Simulation summary

HSE06 gives the (10-10) face of Cu4Ag5 (P-3m1) (film thickness 9.6 Å) a calculated band gap of 0.00 eV.
HSE12s gives VHfNbC3 (P3m1) a calculated band gap of 0.00 eV.
HSEsol gives the (010) face of Cd3PbSe2Te2 (Amm2) (film thickness 15.1 Å) a calculated band gap of 1.96 eV.
r2SCAN predicts that the (11-20) face of PdNb3S6 (R-3) (film thickness 11.6 Å) has a calculated band gap of 0.00 eV.
HSE06 predicts that NiFeMn2 (Cm) has a calculated band gap of 0.00 eV.
HSE12s predicts that Pd5Pt2 (C2/m) has a calculated band gap of 0.00 eV.
PBEsol predicts that Mg2Zn3S5 (I-4m2) has a calculated band gap of 2.44 eV.
HSE06 gives the (010) face of Ga2RuCa (Pnma) (film thickness 10.2 Å) a calculated band gap of 0.00 eV.
HSE06 predicts that Mo8Nb2Hf (C2/m) has a calculated band gap of 0.00 eV.
HSE06 predicts that the (110) face of Zr2Sc2O7 (C2/m) (film thickness 5.3 Å) has a calculated band gap of 5.21 eV.
r2SCAN gives the (11-20) face of Ga5N2As2Sb (R3m) (film thickness 5.6 Å) a calculated band gap of 0.72 eV.
HSE06+D3 gives a sheet of Hf3Ti2Se10 (C2/m) (2 layers) a calculated band gap of 0.66 eV.
HSE06 gives Ni2Ru4Sc3Hf3 (I4/mmm) a calculated band gap of 0.00 eV.
LDA predicts that the (010) surface of HfZr3NbN5 (Imm2) (9.0 Å film) has a calculated band gap of 0.00 eV.
HSE06 predicts that LaBaNO (Pca2_1) has a calculated band gap of 2.03 eV.
HSE06 gives the (11-20) face of Pd2YSi (P6_3/mmc) (film thickness 10.6 Å) a calculated band gap of 0.00 eV.
HSE06 predicts that PtNiSi2 (Pmn2_1) has a calculated band gap of 0.00 eV.
HSE06 gives a (10-10)-cut slab of GaPdMg (thickness ≈ 8 Å, indices referred to the ordered cell, In substituted for the outermost Ga) a calculated band gap of 0.00 eV.
HSE06 predicts that the (100) face of AuAsTe (C2/m) (film thickness 11.5 Å) has a calculated band gap of 0.00 eV.
PBEsol gives the (11-20) face of Ho2CF2 (P-3m1) (film thickness 7.2 Å) (remark: doubtful: the gap is so narrow that the bands may be crossed or inverted) a calculated band gap of 0.13 eV.
HISS+SOC gives the (100) face of AgTeI (C2/m) (film thickness 10.9 Å) a calculated band gap of 1.06 eV.
r2SCAN gives the (110) surface of Mg4AgGa5 (P4/mmm) (4.2 Å film) a calculated band gap of 0.00 eV.
PBEsol gives the (110) face of Bi4Y5Se (I4/m) (film thickness 13.7 Å) a calculated band gap of 0.00 eV.
HSEsol gives a 2D slab of SnH2F2 (P2_1) (layer count 1) a calculated band gap of 5.28 eV.